Simulation summary

Compound	Space group	System	Functional	Remark	Engineering tensile strain at the peak stress [%]
hexagonal rhenium (Re)	P6₃/mmc	under uniaxial tension along [21̄1̄0], all other stress components relaxed	r²SCAN	not checked against measurements; in r2SCAN the structure is unstable, or nearly so, even before it's strained; the structure may change to another form before the highest stress; earlier instabilities weren't tested	14.2